Simulation summary

According to HSE06-D3(BJ)//r2SCAN+rVV10, the reaction Ag* + Cl* + CH4(g) → Ag(CH3)* + HCl(g) at a top Ag atom (originally bonded to 4 Cl) on (100) surface of AgCl (1.81 nm² surface cell) (remark: not checked against measurements; includes a rearrangement of the surface; the whole slab distorted, so it may not be the real surface) has a ΔE of ligand uptake of 2.14 eV.